Simulation summary

crystal, system, functional, "shortest adsorbate–surface O–Cu distance (O of the adsorbate, Cu of the surface) [angstrom]", max. Δd/d0 of the molecule's O-H bonds on adsorption [%], net charge of the adsorbed molecule by Bader charge analysis [e]
clean copper (111) surface, "CF3COOH adsorbed, 0.88 nm² supercell", r2SCAN+rVV10, 2.14, 3, -0.07